Crystal	Symmetry	System	Method	Result
Cl4 Pt1 Rb2	No. 123	bismuth substituting for platinum, 1-in-4 replacement	DFT-r2SCAN	substitution energy -0.5 eV
ordered Mg₀.₈Cd₀.₂S	No. 8	neutral lithium interstitial, 30-site supercell	DFT-PBE	maximum host-atom displacement Δr_max 0.148 Å
Ge1 Hf1 N4 Si1	No. 6	-	DFT-PBEsol	crystal density 6.094 g/cc; mean nearest-neighbour distance 1.828 Å; lattice parameter a 7.981 Å; cell parameter along the b axis 3.128 Å; unit-cell edge length c 8.087 Å; lattice angle β of the conventional cell 115.2 degrees
(001) Ag1 As1 O2 surface	No. 5	18.9 Å thin film	PBE0@PBE	ionization potential (IP) 6.5 eV
(110) C1 N1 Sc2 surface	No. 123	11.5 Å thin film	DFT-PBEsol	mean density of states in a window of roughly ±0.2 eV centred on E_F 0.512 states/eV per atom
(100) ordered Nb₀.₅Ta₀.₅ surface	No. 65	4.9 Å thin film	DFT-PBE	mean density of states in a window of roughly ±0.2 eV centred on E_F 0.857 states/eV per atom
O9 Pb3 Ti2 Zr1	No. 8	nitrogen substituting for oxygen (site 3 of 6), 1-in-18 replacement	DFT (LDA)	lattice parameter a 9.982 Å; cell parameter along the b axis 5.515 Å; unit-cell edge length c 6.936 Å; ⟨d_NN⟩ (dopant site, 2-fold coordination) 2.119 Å; volumetric strain based on volume per atom 0.197 %
(111) AuCu3-type ScIn₃ surface	-	7.7 Å thin film	WC	workfunction 3.9 eV
P1 Pb1 S1 Y1	-	(110)-oriented slab, thickness t ≈ 12 Å (ordered-cell indices), Sc substitution at the outermost Y sites	revPBE	workfunction 3.6 eV
O4 Pa1 Y1	No. 141	-	DFT-PBEsol	calculated E_g (direct) 3.112 eV
sellaite (MgF₂)	-	gold substituting for magnesium, 1-in-8 doping, with +1.5% equibiaxial strain parallel to (001)	DFT-PBE	lattice parameter a 4.754 Å; unit-cell edge length c 3.173 Å; ⟨d_NN⟩ (dopant site, 6-fold coordination) 2.267 Å; volumetric strain based on volume per atom 3.756 %
NbSSe	P-3m1	sheet, 2 layers	PBE+D3(BJ)	workfunction 5.6 eV